DFT results

C16H4F6P2S2 in P-1
functional: r²SCAN
effective mass of electrons: 3.55 mₑ